Relaxed structures from a DFT study of B on Ga's site at the As core of the 90° Shockley partial in GaAs (F-43m)

They can include metastable forms and reference structures, such as a clean host or a free molecule. Learned potentials proposed many of the starting structures, and made any amorphous part.

The defect in the dipole's cell (As288BGa287, charge -3, net moment 1 μB), relaxed in r2SCAN:
576
Lattice="19.6274 -19.6999 0.0151 21.968 19.6999 -0.0305 0 0 16.0337" pbc="T T T"
As 20.437 -16.831 0.046
Ga 22.722 -16.002 0.033
As 15.679 -13.542 0.036
As 22.623 -13.543 0.019
Ga 17.995 -12.716 0.031
As 10.984 -10.265 0.035
As 17.972 -10.251 0.018
Ga 13.315 -9.422 0.012
Ga 20.291 -9.432 0.008
As 20.333 -6.971 0
Ga 8.598 -6.121 0.029
Ga 15.704 -6.137 0.005
As 8.508 -3.662 0.032
As 36.179 -3.724 0.036
Ga 31.671 -2.979 0.009
Ga 3.813 -2.874 0.039
As 18.528 -0.418 -0.006
As 38.163 -0.425 0.036
As 35.435 2.806 0.039
As 7.635 2.879 -0.007
Ga 30.612 3.583 0.037
Ga 37.737 3.688 0.03
Ga 16.645 3.765 -0.008
As 30.609 6.081 0.016
As 16.711 6.2 -0.006
As 23.589 6.157 -0.009
Ga 32.949 6.935 0.021
Ga 19.005 7.008 -0.009
Ga 25.928 6.955 -0.006
As 25.954 9.421 0
As 19.019 9.454 -0.001
Ga 14.429 10.235 0.005
Ga 28.28 10.248 0.012
Ga 21.321 10.269 -0.004
As 14.392 12.665 0.036
As 21.279 12.72 0.004
As 28.25 12.716 0.005
Ga 16.66 13.535 0.005
Ga 23.583 13.537 0.003
As 23.478 15.991 0.008
Ga 18.817 16.822 0.016
As 3.481 -0.42 0.112
Ga 35.785 0.321 0.115
Ga 1.146 0.41 0.072
Ga 7.917 0.396 0.07
Ga 13.887 0.63 0.269
As 32.248 -0.695 0.381
Ga 11.647 0.616 1.308
As 30.585 -7.022 1.943
As 12.244 -3.568 1.859
Ga 28.456 -2.932 1.865
As 28.741 -0.485 1.904
Ga 24.327 0.417 1.921
As 10.974 2.938 1.899
Ga 8.707 7.022 1.941
Ga 19.275 -15.998 2.048
As 19.17 -13.539 2.032
As 26.05 -13.502 1.991
Ga 14.469 -12.756 2.041
Ga 21.472 -12.72 2.021
As 14.47 -10.266 2.024
As 21.437 -10.263 2.011
As 28.307 -10.248 1.974
Ga 30.606 -9.453 1.967
Ga 9.822 -9.399 2.04
Ga 16.802 -9.434 2.023
Ga 23.737 -9.434 2.003
As 16.845 -6.962 2.021
As 23.763 -6.984 1.994
As 9.831 -6.902 2.028
Ga 26.068 -6.175 1.979
Ga 12.18 -6.052 1.953
Ga 19.184 -6.148 2.005
As 5.03 -3.677 2.05
As 19.331 -3.688 1.999
As 26.155 -3.726 1.968
Ga 21.682 -2.858 1.965
Ga 14.687 -2.804 1.98
Ga 35.045 -2.828 2.032
As 21.967 -0.408 1.973
Ga 17.496 0.42 2.023
Ga 39.284 0.408 2.031
As 4.245 2.87 2.021
As 17.718 2.878 1.996
As 24.647 2.863 1.97
Ga 34.179 3.526 2.05
Ga 27.042 3.616 1.961
Ga 20.023 3.708 1.995
Ga 6.496 3.756 1.971
Ga 13.215 3.833 1.966
As 34.109 6.049 2.021
As 27.104 6.102 1.984
As 20.128 6.164 1.996
As 13.273 6.251 1.993
Ga 29.451 6.923 2.026
Ga 15.576 7.005 1.999
Ga 22.443 6.987 1.996
As 15.578 9.438 2.007
As 22.473 9.444 2.003
As 29.468 9.417 2.014
Ga 17.865 10.271 2.003
Ga 24.793 10.261 2.004
As 17.817 12.715 2.008
As 24.763 12.724 2.01
Ga 20.107 13.537 2.008
Ga 27.082 13.561 2.014
As 19.994 15.983 2.012
Ga 22.275 16.812 2.009
As 21.982 19.27 2.019
As 16.978 -16.829 2.056
Ga 32.872 -6.215 2.057
As 32.793 -3.797 2.051
Ga 7.349 -2.796 2.081
As 15.208 -0.392 2.058
As 34.631 -0.437 2.117
Ga 4.669 0.42 2.096
As 31.727 2.724 2.072
As 7.051 -0.34 2.22
Ga 31.065 0.307 2.203
As 11.758 -0.357 3.637
As 29.452 -3.895 3.903
Ga 11.196 -2.749 3.921
Ga 27.658 0.36 3.895
Ga 9.862 3.81 3.928
As 9.85 6.241 3.937
Ga 22.728 -16.002 4.042
As 15.688 -13.541 4.041
As 22.62 -13.548 4.026
Ga 18.001 -12.718 4.034
Ga 24.909 -12.722 4.01
As 10.985 -10.269 4.038
As 17.973 -10.257 4.024
As 24.865 -10.276 4.003
Ga 27.159 -9.469 3.985
Ga 13.306 -9.393 4.018
Ga 20.289 -9.44 4.015
As 20.326 -6.982 4.007
As 27.158 -7.04 3.983
As 13.327 -6.899 3.992
Ga 29.464 -6.3 3.967
Ga 22.638 -6.154 3.996
Ga 15.683 -6.108 4.023
Ga 8.677 -6.008 4.04
As 22.759 -3.7 3.986
As 36.192 -3.725 4.02
As 15.788 -3.639 4.026
As 8.705 -3.498 4.046
Ga 3.781 -2.883 4.042
Ga 25.074 -2.879 3.972
Ga 18.175 -2.847 4.003
As 3.456 -0.425 4.044
As 25.341 -0.43 3.962
Ga 1.131 0.411 4.04
Ga 14.054 0.406 4.046
Ga 20.862 0.421 4.006
Ga 35.932 0.362 3.975
As 28.164 2.795 4
As 14.287 2.882 3.955
As 21.159 2.873 3.991
As 7.58 3 4
Ga 16.583 3.697 3.995
Ga 23.5 3.696 3.98
Ga 37.751 3.695 4.026
As 16.681 6.153 4.002
As 23.603 6.159 3.992
Ga 32.95 6.929 4.02
Ga 12.135 7.049 3.987
Ga 18.981 6.98 4
Ga 25.944 6.963 3.988
As 19.004 9.433 4.005
As 25.978 9.439 4
As 12.12 9.477 3.979
Ga 14.43 10.24 4.008
Ga 21.307 10.258 4.007
Ga 28.309 10.287 4.012
As 14.403 12.665 4.023
As 21.264 12.711 4.014
As 28.311 12.775 4.011
Ga 16.671 13.538 4.016
Ga 23.569 13.528 4.013
As 23.453 15.982 4.017
Ga 18.837 16.817 4.021
As 20.439 -16.83 4.052
Ga 31.687 -3.039 4.097
As 18.515 -0.401 4.066
As 38.267 -0.428 4.071
As 35.455 2.823 4.053
Ga 30.601 3.567 4.072
As 30.607 6.07 4.05
Ga 8.082 0.612 4.304
As 31.232 -0.634 4.525
Ga 10.319 0.607 5.336
As 28.927 -0.618 5.726
Ga 28.439 -3.005 5.928
As 10.948 2.933 5.909
As 19.166 -13.541 6.043
As 26.047 -13.504 6.028
Ga 14.508 -12.711 6.041
Ga 21.469 -12.724 6.033
As 21.431 -10.267 6.022
As 28.309 -10.254 5.989
As 14.485 -10.238 6.021
Ga 30.607 -9.455 6.008
Ga 9.823 -9.403 6.041
Ga 16.814 -9.426 6.026
Ga 23.732 -9.441 6.005
As 16.853 -6.964 6.014
As 23.755 -6.992 6.001
As 30.595 -7.032 6.002
As 9.832 -6.907 6.041
Ga 32.894 -6.252 6.046
Ga 19.185 -6.152 6.011
Ga 26.061 -6.196 5.988
Ga 12.178 -6.054 6.017
As 26.136 -3.752 5.977
As 5.003 -3.706 6.035
As 19.315 -3.697 6.002
As 12.236 -3.564 6.012
Ga 21.649 -2.865 5.994
Ga 35.064 -2.892 6.03
Ga 7.308 -2.815 6.029
As 21.966 -0.417 6.001
As 34.855 -0.433 6.008
Ga 24.284 0.429 5.974
As 4.237 2.873 6.035
As 17.699 2.871 6.003
As 24.628 2.874 5.991
Ga 13.233 3.739 5.966
Ga 20.02 3.693 5.994
Ga 27 3.674 5.979
Ga 6.499 3.755 6.029
As 27.09 6.14 6.004
As 34.158 6.143 6.031
As 13.253 6.192 5.981
As 20.126 6.154 6.001
Ga 29.441 6.945 6.033
Ga 8.71 7.01 5.958
Ga 15.553 6.988 6.002
Ga 22.443 6.974 5.997
As 15.564 9.429 6.014
As 22.471 9.433 6.007
As 29.464 9.432 6.022
Ga 24.792 10.241 6.008
Ga 17.858 10.258 6.009
As 17.817 12.702 6.016
As 24.755 12.703 6.012
Ga 20.106 13.536 6.022
Ga 27.069 13.539 6.009
As 19.994 15.984 6.03
Ga 22.281 16.818 6.029
As 16.973 -16.828 6.07
Ga 19.273 -16.001 6.06
As 32.845 -3.834 6.077
Ga 14.65 -2.777 6.057
As 6.762 -0.403 6.107
Ga 4.48 0.408 6.081
Ga 17.322 0.425 6.065
Ga 39.345 0.42 6.066
As 31.922 2.809 6.088
Ga 34.259 3.671 6.05
As 22.051 19.282 6.054
As 14.93 -0.325 6.196
Ga 32.542 0.404 6.284
As 10.207 -0.386 7.643
Ga 27.871 0.38 7.821
Ga 10.819 -2.775 7.92
As 25.468 -0.425 7.912
Ga 9.876 3.78 7.928
As 22.626 -13.542 8.037
Ga 17.996 -12.718 8.048
Ga 24.904 -12.682 8.021
As 17.968 -10.253 8.036
As 24.872 -10.242 8.012
Ga 13.315 -9.421 8.029
Ga 20.286 -9.436 8.027
Ga 27.174 -9.441 7.992
As 20.321 -6.977 8.02
As 27.185 -7.004 7.995
As 13.357 -6.944 8.001
Ga 22.639 -6.153 8.008
Ga 29.485 -6.207 8.007
Ga 8.598 -6.121 8.046
Ga 15.704 -6.138 8.023
As 29.506 -3.776 8.013
As 8.508 -3.662 8.048
As 15.839 -3.68 8.016
As 22.764 -3.695 8.001
As 36.18 -3.745 8.047
Ga 18.202 -2.866 8.018
Ga 25.084 -2.865 7.976
As 18.527 -0.42 8.011
Ga 20.847 0.423 7.99
As 28.197 2.824 7.959
As 7.635 2.881 8.01
As 21.146 2.873 8.003
As 14.362 3.013 8
Ga 23.486 3.7 7.996
Ga 37.747 3.692 8.048
Ga 16.645 3.765 8.005
As 30.611 6.078 8.034
As 9.844 6.214 7.958
As 16.711 6.201 8.006
As 23.589 6.157 8.008
Ga 25.931 6.947 8.019
Ga 32.947 6.94 8.034
Ga 12.135 7.013 7.987
Ga 19.005 7.007 8.005
As 12.122 9.446 7.996
As 25.956 9.416 8.021
As 19.018 9.454 8.013
Ga 14.423 10.238 8.021
Ga 28.281 10.248 8.027
Ga 21.321 10.267 8.013
As 21.279 12.718 8.022
As 28.25 12.716 8.021
Ga 16.666 13.519 8.02
Ga 23.584 13.534 8.021
As 23.478 15.988 8.027
Ga 18.819 16.811 8.035
As 20.442 -16.83 8.066
Ga 22.726 -16 8.052
As 15.679 -13.541 8.053
As 10.984 -10.261 8.052
Ga 31.799 -3.004 8.113
Ga 3.814 -2.875 8.058
As 3.493 -0.42 8.138
As 38.214 -0.429 8.051
Ga 35.866 0.338 8.075
Ga 1.163 0.413 8.107
Ga 7.917 0.398 8.087
As 35.443 2.809 8.057
Ga 30.617 3.577 8.059
As 14.387 12.67 8.052
Ga 13.888 0.63 8.283
As 32.27 -0.653 8.47
Ga 11.647 0.616 9.323
As 12.244 -3.568 9.876
As 28.705 -0.492 9.906
Ga 24.313 0.42 9.927
As 10.975 2.938 9.913
As 19.17 -13.539 10.05
As 26.05 -13.503 10.01
Ga 21.472 -12.72 10.038
As 14.467 -10.268 10.041
As 21.437 -10.263 10.028
As 28.306 -10.25 9.994
Ga 30.605 -9.458 10.017
Ga 16.8 -9.435 10.043
Ga 23.737 -9.434 10.019
As 16.843 -6.964 10.042
As 23.762 -6.984 10.012
As 30.583 -7.027 10.026
As 9.831 -6.902 10.045
Ga 26.067 -6.176 9.997
Ga 12.179 -6.052 9.97
Ga 19.181 -6.15 10.029
As 19.326 -3.689 10.035
As 26.152 -3.726 9.985
Ga 21.675 -2.859 10.02
Ga 14.687 -2.804 9.997
As 34.64 -0.505 9.997
As 21.958 -0.409 9.992
Ga 17.497 0.42 10.041
As 4.247 2.869 10.041
As 17.717 2.879 10.011
As 24.643 2.863 9.991
Ga 27.04 3.606 10.012
Ga 20.023 3.708 10.01
Ga 6.497 3.756 9.99
Ga 13.216 3.833 9.979
As 27.104 6.095 10.017
As 34.103 6.05 10.034
As 20.128 6.164 10.012
As 13.273 6.251 10.005
Ga 29.449 6.923 10.043
Ga 8.707 7.02 9.959
Ga 15.577 7.003 10.012
Ga 22.443 6.986 10.014
As 15.578 9.435 10.019
As 22.473 9.443 10.02
As 29.467 9.418 10.03
Ga 17.866 10.267 10.02
Ga 24.793 10.26 10.022
As 17.819 12.711 10.028
As 24.764 12.722 10.028
Ga 20.108 13.534 10.026
Ga 27.083 13.56 10.031
As 19.995 15.981 10.033
Ga 22.277 16.812 10.028
As 21.98 19.27 10.046
As 16.983 -16.828 10.075
Ga 19.28 -15.996 10.067
Ga 14.468 -12.759 10.057
Ga 9.821 -9.398 10.057
Ga 32.878 -6.25 10.092
As 5.031 -3.678 10.067
Ga 28.455 -2.942 10.055
Ga 35.064 -2.9 10.069
Ga 7.35 -2.797 10.098
As 15.209 -0.392 10.073
Ga 4.675 0.421 10.121
Ga 39.282 0.411 10.063
As 31.711 2.712 10.108
Ga 34.166 3.53 10.058
As 32.809 -3.833 10.162
As 7.055 -0.34 10.24
Ga 30.997 0.303 10.28
As 11.758 -0.358 11.652
Ga 11.194 -2.749 11.937
Ga 27.641 0.29 11.939
Ga 9.863 3.805 11.945
As 22.619 -13.547 12.043
Ga 24.908 -12.722 12.029
As 17.975 -10.258 12.042
As 24.864 -10.275 12.021
Ga 27.158 -9.478 12.004
Ga 13.304 -9.394 12.036
Ga 20.292 -9.438 12.033
As 20.333 -6.979 12.027
As 27.151 -7.048 12
As 13.325 -6.901 12.009
Ga 29.437 -6.272 12.039
Ga 15.681 -6.108 12.042
Ga 22.648 -6.148 12.019
As 22.805 -3.698 12.027
As 15.782 -3.639 12.047
Ga 25.137 -2.878 12.02
Ga 18.167 -2.846 12.029
As 25.313 -0.428 11.971
Ga 20.861 0.425 12.028
Ga 35.798 0.368 12.01
As 28.169 2.74 12.047
As 14.287 2.88 11.969
As 21.155 2.876 12.009
As 7.581 2.997 12.018
Ga 16.583 3.696 12.01
Ga 23.495 3.696 12
Ga 37.749 3.689 12.04
As 9.851 6.236 11.954
As 16.682 6.151 12.016
As 23.602 6.159 12.01
Ga 32.945 6.926 12.038
Ga 12.14 7.031 12.007
Ga 18.981 6.98 12.016
Ga 25.942 6.965 12.011
As 19.004 9.433 12.023
As 25.977 9.44 12.02
As 12.13 9.454 12.006
Ga 14.438 10.221 12.029
Ga 21.308 10.257 12.024
Ga 28.308 10.287 12.028
As 21.266 12.711 12.032
As 28.311 12.775 12.027
Ga 16.675 13.527 12.039
Ga 23.57 13.528 12.029
As 23.455 15.982 12.034
Ga 18.838 16.82 12.041
As 20.441 -16.83 12.071
Ga 22.729 -16.001 12.061
As 15.683 -13.546 12.058
Ga 17.999 -12.72 12.052
As 10.983 -10.272 12.055
Ga 8.677 -6.009 12.057
As 36.204 -3.732 12.067
As 8.705 -3.499 12.063
Ga 3.783 -2.883 12.059
As 3.453 -0.426 12.064
As 18.513 -0.4 12.085
As 38.172 -0.427 12.057
Ga 1.126 0.41 12.065
Ga 14.055 0.405 12.061
As 35.437 2.831 12.058
Ga 30.588 3.576 12.1
As 30.599 6.075 12.067
As 14.413 12.642 12.052
As 29.348 -3.844 12.187
Ga 31.64 -3.061 12.182
Ga 8.085 0.609 12.323
As 31.102 -0.683 12.584
Ga 10.321 0.606 13.354
As 28.798 -0.92 13.755
B 28.443 -3.045 13.923
As 10.95 2.93 13.927
As 26.046 -13.507 14.045
Ga 21.474 -12.714 14.049
As 21.448 -10.251 14.038
As 28.307 -10.263 14.006
As 14.486 -10.239 14.038
Ga 30.61 -9.479 14.026
Ga 16.815 -9.425 14.043
Ga 23.752 -9.412 14.022
As 30.599 -7.062 14.022
As 16.855 -6.963 14.031
As 23.799 -6.95 14.016
Ga 19.189 -6.15 14.028
Ga 12.176 -6.054 14.034
Ga 26.118 -6.129 14.002
As 19.323 -3.694 14.019
As 26.401 -3.66 13.977
As 12.232 -3.564 14.029
Ga 21.662 -2.865 14.012
Ga 7.309 -2.816 14.046
As 21.967 -0.416 14.022
As 34.751 -0.43 14.047
Ga 24.285 0.429 13.999
As 17.696 2.873 14.02
As 24.625 2.873 14.01
Ga 13.237 3.73 13.983
Ga 20.016 3.695 14.012
Ga 27 3.661 14.002
Ga 6.5 3.753 14.046
As 27.09 6.131 14.021
As 34.156 6.139 14.046
As 13.259 6.178 13.999
As 20.124 6.155 14.018
Ga 8.71 7.003 13.975
Ga 15.557 6.981 14.021
Ga 22.441 6.975 14.015
As 15.571 9.42 14.035
As 22.47 9.433 14.024
As 29.462 9.434 14.039
Ga 24.79 10.245 14.024
Ga 17.861 10.258 14.029
As 17.819 12.704 14.041
As 24.754 12.706 14.029
Ga 20.106 13.54 14.038
Ga 27.069 13.538 14.026
As 19.997 15.99 14.048
Ga 22.281 16.821 14.044
As 16.966 -16.826 14.084
Ga 19.27 -16 14.074
As 19.168 -13.537 14.06
Ga 14.506 -12.713 14.06
Ga 9.822 -9.406 14.059
As 9.831 -6.909 14.058
Ga 32.894 -6.271 14.066
As 32.85 -3.86 14.108
As 5.004 -3.707 14.052
Ga 35.048 -2.879 14.062
Ga 14.643 -2.776 14.075
As 6.763 -0.404 14.124
Ga 4.482 0.408 14.097
Ga 17.321 0.428 14.083
Ga 39.277 0.412 14.069
As 31.908 2.823 14.097
As 4.238 2.872 14.052
Ga 34.248 3.666 14.072
Ga 29.437 6.948 14.052
As 22.006 19.282 14.057
As 14.928 -0.323 14.213
Ga 32.394 0.402 14.314
As 29.366 -3.733 15.745
As 10.207 -0.387 15.661
Ga 27.891 0.311 15.831
Ga 10.818 -2.775 15.938
As 25.478 -0.423 15.936
Ga 9.877 3.777 15.946
Ga 24.901 -12.685 16.035
As 24.868 -10.244 16.029
Ga 27.168 -9.451 16.007
As 27.172 -7.016 16.009
As 13.356 -6.945 16.017
Ga 29.446 -6.176 15.968
Ga 22.654 -6.145 16.018
As 15.835 -3.679 16.03
As 22.823 -3.69 15.99
Ga 18.197 -2.864 16.028
Ga 25.169 -2.867 15.954
Ga 20.849 0.426 16.009
As 28.207 2.779 15.954
As 21.143 2.875 16.02
As 14.363 3.011 16.021
Ga 23.483 3.7 16.014
As 9.844 6.21 15.975
Ga 12.14 6.998 16.002
As 12.133 9.426 16.005
